- HfO2 (polar orthorhombic, Pca2_1) co-doped with Y on 6.25% and Ti on 3.12% of cation sites, with charge-compensating vacancies on 1.56% of the O sublattice, σ = 0, one Hf29Y2TiO63 SQS supercell, coherent polarization reversal with polar/spacer layer exchange: PBEsol (remark: not checked against measurements; another path to the same state is lower) energy barrier for polarization reversal 85.3 meV per formula unit
- polar orthorhombic (Pca21) HfO2 with Sc on 12.5% of the cation sites and Ta on 12.5% of the cation sites, stress-free, one quasi-random Hf24Sc4Ta4O64 cell, uniform polarization reversal through the tetragonal structure: r2SCAN (remark: not checked against measurements; the tetragonal structure is distorted) energy barrier for polarization reversal 79.3 meV per formula unit, relative energy of the reversed state (initial state = 0, dopants not redistributed) -0.4 meV per formula unit, Ps along c (ΔP/2) 52.5 μC/cm²
- wurtzite Al0.75Sc0.25N alloyed with B at 8.33% of the cation sites, zero stress, one Al32Sc12B4N48 SQS supercell, coherent switching path through the planar layered-hexagonal structure: LDA (remark: not checked against measurements) energy barrier for polarization reversal 123.5 meV per formula unit, relative energy of the reversed state (initial state = 0, dopants not redistributed) 3.6 meV per formula unit
- wurtzite AlN with 33.3% Zn and 16.7% Ta on the cation sublattice, zero stress, one Al24Zn16Ta8N48 SQS supercell, coherent switching path through the planar layered-hexagonal structure: r2SCAN (remark: not checked against measurements) energy barrier for polarization reversal 137.0 meV per formula unit, relative energy of the reversed state (initial state = 0, dopants not redistributed) -15.0 meV per formula unit, Ps along c (ΔP/2) 119.7 μC/cm²
- polar orthorhombic (Pca21) ZrO2 with La on 3.12% of the cation sites, Gd on 3.12% of the cation sites and compensating vacancies on 1.56% of the O sites, stress-free, one quasi-random Zr30LaGdO63 cell, uniform polarization reversal through the tetragonal structure: PBEsol (remark: not checked against measurements) energy barrier for polarization reversal 34.7 meV per formula unit, relative energy of the reversed state (initial state = 0, dopants not redistributed) 24.2 meV per formula unit, Ps along c (ΔP/2) 47.9 μC/cm²
- polar o-ZrO2 with 6.25% of the cations replaced by Sc and 1.56% of the O sites left vacant as compensation, Zr30Sc2O63 SQS (one configuration), (111) film strained biaxially by -1%, collective polarization reversal, anions crossing the cation planes, Pbcm-mediated: r2SCAN+rVV10 (remark: not checked against measurements) energy barrier for polarization reversal 128.5 meV per formula unit, relative energy of the reversed state (initial state = 0, dopants not redistributed) 4.1 meV per formula unit, Ps along c (ΔP/2) 65.6 μC/cm², spontaneous polarization Ps perpendicular to the film plane 38.6 μC/cm²
- wurtzite AlN with 8.33% Mg and 8.33% Hf on the cation sublattice, zero external stress, single Al40Mg4Hf4N48 SQS cell, lowest-lying free (unconstrained) switching path found, 48-f.u. cell: r2SCAN (remark: not checked against measurements) energy barrier for polarization reversal 80.2 meV per formula unit
- wurtzite AlN alloyed with B at 8.33% of the cation sites, zero external stress, single Al44B4N48 SQS cell, lowest-lying free (unconstrained) switching path found, 48-f.u. cell: r2SCAN+rVV10 (remark: not checked against measurements) energy barrier for polarization reversal 85.0 meV per formula unit